First-principles data

crystal, space group, case, theory, remark, shortest interatomic distance d(Co–Co) at the highest stress for pairs that were neighbours before straining [Å], d_max(Co–Co) at peak stress over the neighbour pairs of the undeformed lattice [Å], shortest interatomic distance d(Al–Al) at the highest stress for pairs that were neighbours before straining [Å], d_max(Al–Al) at peak stress over the neighbour pairs of the undeformed lattice [Å], shortest Co–Al bond length at peak stress among bonds present in the unstrained crystal [Å], max. Co-Al interatomic distance at max. stress (zero-strain neighbor list) [Å]
CoAl (cobalt aluminide), Pm-3m, "under uniaxial tension along [211], all other stress components relaxed", r²SCAN, "run without spin, though a magnetic state lies lower at the highest stress", 2.75, 3.28, 2.75, 3.28, 2.43, 2.75